First-principles data

Compound & Symmetry & Case & Method & Remark & Result \\
\hline
tetragonal Pt$_2$PdFe$_9$ & P4/mmm & uniaxial strain ∥ [001]: -1.5%, transverse dimensions constant & EAM (force field) & - & ΔE vs. the undeformed cell 1.242 meV atom⁻¹; uniaxial stress (tension positive) -2.158 GPa \\
monoclinic SrAuBiSe$_3$ & P2$_1$/m & - & PET-OMat-S (machine-learned potential) & - & polycrystalline shear modulus in the Voigt-Reuss-Hill approximation 14.87 GPa; Young's modulus E in the Hill approximation 39.44 GPa; Poisson's ratio (Voigt–Reuss–Hill average) 0.326; polycrystalline P-wave velocity 2.784 km s⁻¹; transverse sound velocity v$_t$ of the polycrystalline aggregate 1.413 km s⁻¹; Debye characteristic temperature from elastic data 156.9 K \\
rhombohedral CdSnCl$_6$ & R$\bar{3}$ & - & HSE06 hybrid DFT & - & B$_0$ 23 GPa \\
rhombohedral Pt$_3$CuSi$_6$ & R$\bar{3}$m & - & r2SCAN meta-GGA & - & cell volume per atom 15.8 Å3/atom \\
orthorhombic Co$_2$NiRuAl$_4$ & Pmm2 & - & optB88-vdW & doubtful: it includes the strain energy of another functional's geometry & ΔE$_f$ -0.65 eV per atom \\
trigonal LiCrTe$_2$ & P$\bar{3}$m1 & - & HSE06 hybrid DFT & - & net spin moment 0.75 Bohr magnetons per atom \\
orthorhombic NiAl$_3$ & Pmmm & - & r2SCAN meta-GGA & - & maximum first-shell bond length around nickel 2.765 Å \\
tetragonal Zr$_8$Cu$_2$AsP & P4/m & under 5 GPa & DFT (PBEsol) & - & electronic density of states near the Fermi level (within about 0.4 eV) 0.863 states/eV per atom \\
monoclinic Cs$_2$SiS$_3$ & C2/m & - & r2SCAN meta-GGA & doubtful & hole effective mass m$_h$* harmonically averaged over directions 2.171 m0 \\
rhombohedral Ge$_4$Si$_3$C & R3m & (11$\bar{2}$0) biaxial strain, ε = +3% & r2SCAN meta-GGA & - & cell volume per atom 19.9 Å3/atom \\
orthorhombic MgSn$_2$HgSe$_4$ & Cmmm & - & DFT (PBEsol) & - & electronic density of states near the Fermi level (within about 0.4 eV) 0.267 states/eV per atom; energy relative to the ordered P2/m structure 8.985 meV atom⁻¹ \\
Ti3VCN & Amm2 & - & RPA@r2SCAN & doubtful: it includes the strain energy of another functional's geometry & ΔE$_f$ -0.94 eV per atom \\
hexagonal YTa$_7$O$_{19}$ & P$\bar{6}$c2 & (0001) biaxial strain, ε = +1.5% & DFT (PBEsol) & - & static dielectric constant 45.2 \\
tetragonal In$_2$GaTe$_2$S & P4mm & - & r2SCAN+D3(BJ) & - & ΔE$_f$ -0.19 eV per atom \\
orthorhombic Ru$_4$Co$_2$MnNi & Amm2 & - & r2SCAN meta-GGA & doubtful & cell volume per atom 12.4 Å3/atom \\
tetragonal TiNbCo$_2$Cu & P4$_2$/mnm & - & HISS & - & electronic density of states near the Fermi level (within about 0.4 eV) 0.465 states/eV per atom \\